DFT results

LAK on r2SCAN geometries run on InGaZnO4 in the amorphous phase, O atom (bonded to 3 In; to 3 In and 1 Zn without the defect; 3.89 Å from the defect) at interstitial H (charge -1; as a hydroxyl; nearest metals Zn at 2.4 Å, Zn at 2.5 Å, Ga at 2.5 Å, Ga at 2.5 Å and In at 2.8 Å) (remark: such values missed their lab check; a learned potential made the glass; metals trap two of the electrons, and in HSE06 such forms are almost never as stable as charge +1) finished: ¹⁷O NMR quadrupolar coupling parameter C_Q = 3.75 MHz
HSE06 on r2SCAN+rVV10 geometries run on Hf replacing Al at the 180° (10-10) DW in wurtzite-phase AlN, IDB* (zigzag), biaxial (0001) strain of -2%, defect charge state +1, areal density on the wall 1/(92 Å²), wall motion with no bowing or kinks allowed (remark: not checked against measurements; uncorrected for its images' field, which can attract the wall) finished: domain-wall step barrier through the defect, easier direction = 3.446 eV, energy barrier for the domain wall to step through the defect in the harder direction = 3.573 eV, overall barrier to wall passage through the defect, lower-barrier direction = 3.831 eV, overall energy barrier for the domain wall to pass the defect, harder direction = 3.838 eV
CCSD(T)//PBE0-D3(BJ) run on the gas-phase reaction MoO2Cl2(AsH3) → MoO2Cl2 + AsH3 finished: bond dissociation enthalpy (BDE) at 298 K = 10.5 kJ/mol
optB88-vdW//rev-vdW-DF2 run on the reaction SiHCl3* → SiHCl2* + Cl* on Si-terminated PtSi(011) (axes b < a < c) (remark: the same calculation in rev-vdW-DF2 missed its lab check; the saddle is mainly another motion than the bond's breaking) finished: activation energy from the adsorbed reactant = 0.49 eV, E_TS − E(gas-phase reactant) = 0.00 eV
transition-state theory on HSE06-D3(BJ)//r2SCAN+rVV10 run on a-HfO2 (6.7 OH/nm²), HfI4 adsorbed on a full inhibitor layer of acetylacetone (enol) (bound by Hacac + OH* → C5H7O2* + H2O; 3.3 per nm²), less one molecule per cell,, 1.19 nm² supercell (remark: not checked against measurements; one patch of a glass that a learned potential made; with estimated vibrations) finished: Arrhenius E_a for molecular desorption at 250 °C = 2.12 eV, log10(k_des/s⁻¹) for molecular desorption at 150 °C = -6.8, log10(k_des/s⁻¹) for molecular desorption at 250 °C = -1.9, log10(k_des/s⁻¹) for molecular desorption at 350 °C = 1.3
r2SCAN-D4//ωB97X-D3(BJ) run on dipolar dissociation (DD) channel e⁻ + NbCl4(NCO) → Cl⁻ + [NbCl3(NCO)]⁺ + e⁻ (gas phase) (remark: not checked against measurements) finished: thermochemical onset at 0 K = 7.04 eV
a collision-limit estimate on ωB97M-V//PBE0-D3(BJ) with Lindemann falloff run on gas-phase reaction IrF5 → IrF4 + F (remark: not checked against measurements) finished: log10 of the upper limit to the rate constant in s⁻¹ at 300 °C in 100 Pa of N2 = -0.5
HSE06 run on α-quartz SiO2 (P3221), Pt on Si's site, charge +1, spin 1/2, about C2 symmetry, nucleus: Si with 4 O at 1.59 to 1.68 Å, 3.13 Å from the atom with the most spin, mean of 2 alike (remark: the ground state is unsure; the isotropic part lacks core polarization) finished: ²⁹Si isotropic hf coupling (A_xx + A_yy + A_zz)/3 = 2.10 MHz, axial spin-dipolar term b of the ²⁹Si A-tensor (A∥ = a_iso + 2b) = -0.25 MHz